DFT results

We ran GGA-PBEsol on Al2Mn6Pt (P-62m) (at 10 GPa) (remark: doubtful) and found that its relative volume change is -3.777 %.

When Al2In2OS5 (C2) (+2% uniaxial strain along [100], other dimensions held) is calculated with HSE06@PBE, the calculated bandgap is 1.6 eV.

We ran PBE+U on LiMnO4Si (P212121) and found that its largest local magnetic moment (spin contribution) is 3.900 μB.

When NaLiMn3O6 (C2) is calculated with PBEsol+U, the net magnetic moment μ is 0.5 μ_B/atom.